With r2SCAN ΔSCF on r2SCAN+rVV10 geometries, we obtain for an O atom (in Cl2HMoO; bonded to Mo) of reacted MoO2Cl2 (split into Cl2HMoO (with H from the slab, on Ge) and O (on Si)) on (100)-oriented Si0.5Ge0.5 in the 2×1 dimer reconstruction with one chemisorbed H at every dimer atom (coverage 0.82 per nm²) (remark: not checked against measurements; one random arrangement of the alloy; other products may be lower; less sure, as electrons probably drifted into a level that the hole pulls down) a core-level O 1s binding-energy shift (relative to O bonded to Mo in gaseous MoO2Cl2) of -2.39 eV and a final-state (screening) part of the O 1s shift (relative to O bonded to Mo in gaseous MoO2Cl2) of -2.46 eV.
Calculations on Al(C2H5)F2(ads) → AlF2(ads) + C2H5(ads) on mixed-terminated (Al/Ni) NiAl(110) with harmonic transition-state theory on optB88-vdW//rev-vdW-DF2 (remark: the same calculation in rev-vdW-DF2 missed its lab check on barriers) yield a log10 of the forward rate constant in s⁻¹ (200 °C) of 3.9, a log10 of the forward rate constant in s⁻¹ (300 °C) of 5.4, a log10 of the forward rate constant in s⁻¹ (400 °C) of 6.5, a log10 of the backward rate constant in s⁻¹ (300 °C, per site at unit coverages) of 10.6 and a log10 of the reaction probability per collision from the gas (300 °C) of 0.0.
With detailed balance with unit sticking on RPBE//rev-vdW-DF2, we obtain for adsorbed CH2NH on Rh(111) (remark: the same calculation in rev-vdW-DF2 missed its lab check on binding energies) a log10 of the desorption rate constant in s⁻¹ (200 °C) of 9.8, a log10 of the desorption rate constant in s⁻¹ (300 °C) of 11.2 and a log10 of the desorption rate constant in s⁻¹ (400 °C) of 12.1.
Calculations on Ge- and Ti-codoped o-Hf0.5Zr0.5O2 (Pca2₁), Ge at 6.25% and Ti at 6.25% of the cation sublattice (stress-free, one quasi-random Hf14Zr14Ge2Ti2O64 cell) with GGA-PBEsol (remark: not checked against measurements) yield a lattice constant a of 5.261 Å, a lattice constant b of 4.990 Å and a lattice constant c of 5.033 Å.
Calculations on a Ga dangling bond (backed by three N) with added F near the interface of SiO2 on the polar faces of Al0.25Ga0.75N (0.6 Å into the Al0.25Ga0.75N from interface 1, the metal face, (0001), of Al0.25Ga0.75N against SiO2) with r²SCAN (remark: one site in one model; the site was built around H, so may be tight; a lower structure may be missing; the passivant also bonds to other atoms; not checked against measurements) yield a binding energy (positive if bound) relative to a free F atom (charge 0 before and after) of 5.55 eV, a binding energy (positive if bound) relative to a free F atom (Fermi level at the VBM of Al0.25Ga0.75N) of 3.17 eV, a binding energy (positive if bound) relative to a free F atom (Fermi level at mid-gap of Al0.25Ga0.75N) of 4.62 eV and a binding energy (positive if bound) relative to a free F atom (Fermi level at the CBM of Al0.25Ga0.75N) of 5.55 eV.
With GGA-PBEsol, we obtain for Ti at the Rh(111)/α-Al2O3(0001) coincidence interface with Al-terminated α-Al2O3 (one solute atom per 0.75 nm², matched at 3:1 surface cells, rotated by 30°, Al2O3 strained by -2.2% and -2.2%) (remark: the same calculation in r2SCAN missed its lab check; an idealized interface, with no sites tried inside the Al2O3; the cell's two interfaces act on each other across the thin layer) a Rice-Wang change in the work of separation per solute atom (negative if embrittling) (solute on the Rh fracture surface) of -0.04 eV.
Calculations on an unsupported (111) film with a thickness of 0.46 nm, made of tungsten (W) [Im-3m, cubic] (5 atomic layers) with r²SCAN yield a density of states at the Fermi level of 0.533 states/(eV atom).
With r2SCAN+rVV10//rev-vdW-DF2, we obtain for SiHBr2_ads → SiHBr_ads + Br_ads on silicon-terminated tetragonal MoSi2(112) (remark: not checked against measurements) a reaction energy (each species adsorbed separately) of -0.51 eV.
Calculations on the gas-phase reaction Sn(NEt2)4 → Sn(NEt2)3 + NEt2 with a collision-limit estimate on PBE0-D3(BJ) (remark: not checked against measurements) yield a log10 of an upper bound on the high-pressure rate constant in s⁻¹ (200 °C) of -2.2, a log10 of an upper bound on the high-pressure rate constant in s⁻¹ (300 °C) of 1.9 and a log10 of an upper bound on the high-pressure rate constant in s⁻¹ (400 °C) of 4.8.
With HSE06 on r2SCAN geometries, we obtain for Cd interstitial in hydrogenated amorphous silicon carbonitride (a-SiCN:H, 39 at.% H) (charge +1, Fermi level at mid-gap, mean over cells' lowest sites) (remark: not checked against measurements; the glass is a bond-switching model; the glass settled further in some cells) a solution energy (against a free Cd atom) of 1.45 eV.
With r2SCAN+rVV10, we obtain for polar Pca2₁ Hf0.5Zr0.5O2 containing Gd on 12.5% of cation sites together with compensating O-site vacancies on 3.12% of O sites (stress-free, one quasi-random Hf14Zr14Gd4O62 cell, uniform polarization reversal with oxygen crossing the cation planes, through Pbcm) (remark: 4f levels left out) a volume per cation site (at the transition state) of 33.87 Å³ and a calculated band gap (at the transition state) of 3.70 eV.
With r2SCAN+rVV10, we obtain for a free-standing (100) film of 8 cation layers cut from α-PbO2-type (Pbcn) GeO2 (indexed on a 4.3 × 5.3 × 4.8 Å cell, bare) (remark: not checked against measurements; the k-mesh can miss a band edge) an electron affinity (from the bulk band edge, mean of both faces) of 6.47 eV.
Calculations on the elementary step CH3C(CH)CC(CH)CH3* + * → CH3C(C)CC(CH)CH3* + H* on Ru(10-11) with optB88-vdW//rev-vdW-DF2 (remark: the same calculation in rev-vdW-DF2 missed its lab check) yield an activation barrier from the adsorbed reactant of 0.67 eV.
Calculations on an O atom (bonded to 2 In, 1 Ga and 1 Zn at 1.96 to 2.40 Å) in amorphous InGaZnO4 (defect-free, quenched sample 6) with r²SCAN (remark: such values missed their lab check; a learned potential made the glass) yield a quadrupole coupling C_Q of ¹⁷O of 2.86 MHz and a field-gradient asymmetry η of 0.23.
Calculations on the gas-phase dissociative ionization e⁻ + MoEtCl → MoCl + C2H5⁺ + 2 e⁻ with r2SCAN-D4//ωB97X-D3(BJ) (remark: not checked against measurements) yield a thermochemical threshold energy at 0 K of 10.66 eV.
Calculations on the first transition state in the aqueous cleavage of the Si-Cl bond of Si(OSiH3)(OH)2-Cl (a cluster model of SiO2 with leftover Cl) by HF2⁻ (3 further explicit waters, etchant at 1 mol/L, associative path; at this point: Si-F forms) with B3LYP-D4/C-PCM yield a Si-Cl distance (bond to the leaving group) of 2.173 Å, a magnitude of the imaginary frequency of 178 cm-1, a Si-F distance (forming bond) of 2.186 Å and an angle between the forming bond and the bond to the leaving group of 175 degrees.
With optB88-vdW on rev-vdW-DF2 geometries, we obtain for an ordered monolayer of the silanetriol C12H12O3Si (O-H* + R-Si(OH)3 → O-Si(OH)2R* + H2O, R = biphenyl-4-yl) on α-cristobalite SiO2(101) slab with a single-silanol surface coverage of 4.9 per nm² (remark: this kind of calculation missed its lab check; the silanes aren't cross-linked; at one density or more, includes a rearrangement of the surface) a packing density with the lowest energy per molecule (out of 2.45 and 4.9) of 2.45 molecules/nm².
Calculations on As-substituted 2H-MoS2 (P63/mmc, 6.25% of the S sublattice, 2.3×10²¹ dopants/cm³) (bulk layered crystal, periodic array of neutral dopants, at the undoped r2SCAN+rVV10 lattice, no spin-orbit coupling) with TASK on r2SCAN+rVV10 geometries (remark: the same calculation in HSE06 missed its lab check; the band is ill-defined at some k-points; the mass is rough, as the band is strongly mixed) yield an optical effective mass of the holes of 0.982 m_e and a unscreened plasma energy of 1.80 eV.
With r2SCAN+rVV10, we obtain for a (111) MgO/BeO superlattice in the rock-salt structure (2 and 1 cation planes in turn, stress-free, space group Pc) (remark: not checked against measurements; the rock-salt cell is probably only metastable; the rock-salt cell is far from its ideal form; functionals give different space groups) an effective coordination number of Be of 2.9, a largest displacement of Be from its ideal site of 1.07 Å and a largest displacement of O from its ideal site of 0.36 Å.
Calculations on the etch reaction HfF4(s) + CF3COOH(g) → HfF3(CF3COO)(g) + HF(g) of HfF4(s) [C2/c] with HSE06-D3(BJ)//r2SCAN+rVV10 (remark: only r2SCAN+rVV10 has a lab check's verdict) yield an overall reaction energy per atom removed of 2.64 eV.
With PBE0-D3(BJ)//ωB97X-D3(BJ), we obtain for the gas-phase dissociation GeCl(NH2)3 → GeCl(NH2)2 + NH2 (remark: not checked against measurements) a bond dissociation energy at 0 K of 3.56 eV.
With r²SCAN, we obtain for an O atom (bonded to 3 Ga; to 4 Ga without the defect; 2.13 Å from the defect) at an O vacancy holding one H (charge +1; as H on metal; the missing O was bonded to 3 Ga; nearest metals Ga at 1.9 Å, Ga at 2.2 Å, Ga at 2.3 Å, Ga at 3.3 Å and Ga at 3.7 Å) in amorphous Ga2O3 (remark: not checked against measurements; a learned potential made the glass; without the cell's charged background, about 0.2 eV higher per unit of positive charge; with the core hole its sign may differ) an initial-state O 1s binding-energy shift (relative to its element's mean in the defect-free film) of 0.34 eV and an initial-state O 1s binding-energy shift (relative to the same atom without the defect) of 0.15 eV.
With HSE06 on r2SCAN geometries, we obtain for a Ga atom (neighbours O at 1.80, 1.83 and 1.84 Å; nearest metal Ga at 2.60 Å; 1.94 Å from the defect) at an O vacancy (charge +1; the missing O was bonded to 3 Ga; nearest metals Ga at 1.6 Å, Ga at 1.9 Å, Ga at 2.7 Å, Zn at 3.2 Å and Zn at 3.2 Å) in gallium zinc oxide (amorphous, 1 Ga per 1 Zn) (remark: not checked against measurements; a learned potential made the glass; this method's Ga and In couplings were 30 to 70% too small in two measured radicals; the isotropic part lacks core polarization; this form is never the stable one in HSE06) an isotropic ⁶⁹Ga hyperfine coupling of 729 MHz, a principal ⁶⁹Ga hyperfine value (smallest in size) of 668 MHz, a principal ⁶⁹Ga hyperfine value (middle in size) of 669 MHz and a principal ⁶⁹Ga hyperfine value (largest in size) of 849 MHz.
With r²SCAN, we obtain for the substitutional-interstitial Mn-N pair (Mn on the Cu site) in copper (Cu) [Fm-3m, cubic] (108-site supercell, 3.09 Å apart, sharing 3 host neighbours, N beside 6 Cu) a magnetic moment of Mn of 3.97 μB and a magnetic moment of N of 0.02 μB.